First-principles data

formula & space group & system & theory & remark & surface energy per unit area [J m⁻²] \\
\hline
HfGeO$_{4}$ (hafnium germanate) & I4$_{1}$/a, #88 & (0 0 1) facet, 5.2 Å film & GGA-PBEsol & - & 1.11 \\
TiMoNH & R3m & (11-20) surface, 5.9 Å film & GGA-PBE & - & 2.27 \\
Al3InP2Sb2 & Cm & (010) surface, 4.2 Å film & PET-OMat-S+D3(BJ) (machine-learned potential) & - & 0.69 \\
FeB-type hafnium monosilicide (1 0 0) & - & 6.8 Å film & DFT-LDA & doubtful: it includes the strain energy of another functional's geometry & 2.84 \\